With r2SCAN+SOC, we obtain for P substituting for Te (3-fold site) in Mo3Te4 in R-3 (1 in 16) a substitution energy of 1.0 eV.
With MACE-MPA-0 (machine-learned potential), we obtain for Ge substituting for Sb in Y4SbAsSe2 in P2/m (1 in 4) a substitution energy of -0.1 eV.
With DFT (r2SCAN), we obtain for a substitutional vanadium impurity at the Ga site in D019 GaMn3 (1 out of 6) (remark: not the ground state; doubtful) a substitution energy of 0.1 eV.
With DFT (r2SCAN), we obtain for the point defect Ti_In in WZ AsIn (1 out of 18) (remark: doubtful) a substitution energy of 0.0 eV.
Calculations on the point defect Bi_Sb in Cd2CsRbSb2 in P-3m1, #164 (1 out of 8) with PET-OMat-S (machine-learned potential) yield a substitution energy of 0.3 eV.
With optB88-vdW, we obtain for Bi substituting for Ag in chalcopyrite AgAlS2 in I-42d (1 in 8) (remark: doubtful: it includes the strain energy of another functional's geometry) a substitution energy of 2.1 eV.
Calculations on the point defect In_Cd (site 2 of 2) in Cd3Mg2S5 in R-3m, #166 (1 out of 9) with DFT (PBEsol) yield a substitution energy of 0.2 eV.
With DFT (PBEsol), we obtain for the point defect Rh_Si in eulytine (Bi4O12Si3) (1 out of 6) a substitution energy of 9.0 eV.